First-principles data

| crystal | space group | system | theory | remark | result |
|---|---|---|---|---|---|
| YMnFeGe2 | - | (100) film, about 8 Å thick | HSE | - | calculated VBM–CBM gap 0.00 eV |
| K2Ni3Se4 | Fddd, no. 70 | (0 1 0)-oriented surface, slab thickness = 7.8 Å | r²SCAN | - | mean nearest-neighbour (NN) spacing 2.501 Å; slab thickness between the outermost nuclei 6.525 Å; separation of the closest pair of atoms 2.151 Å |
| Ir3S2Te4 | C2/m, no. 12 | - | r²SCAN | - | mass density 9.816 g cm⁻³; mean nearest-neighbour (NN) spacing 2.518 Å; a-axis lattice constant 19.28 Å; lattice parameter b 3.888 Å; lattice parameter c 5.212 Å; angle between the a and c axes of the conventional cell 94.53 degrees |
| NbW5Mo2 | I4/mmm | neutral Mo-on-Nb antisite, 32-atom cell, from the pure elements | MACE-MPA-0 (machine-learned potential) | - | ΔE_f 0.20 eV |
| Sc3In2GaN6 | Pm, no. 6 | cadmium dopant on a scandium site (Cd_Sc) (site 3 of 3), substituted fraction x = 1/12 | MACE-MPA-0 (machine-learned potential) | - | substitutional energy 5.12 eV |
| PdNi3 | C2/m, no. 12 | (0 1 0)-oriented surface, slab thickness = 6.4 Å | HSE | doubtful: the cells may be in different spin or electronic states, so their differences needn't come from the stated change | magnetization M 0.79 Bohr magnetons per atom |
| PbSn2S2Se | Cmc21 | (110) surface, 11.3 Å film | HSE | - | mean nearest-neighbour (NN) spacing 2.639 Å; separation of the closest pair of atoms 2.557 Å |
| Ba4Ag3Cu | Pmm2, no. 25 | neutral barium vacancy (V_Ba) (next to 7 Ag), 32-atom supercell | HSE | - | density of states N(E) averaged over approximately E_F ± 0.4 eV 0.617 states/eV per atom |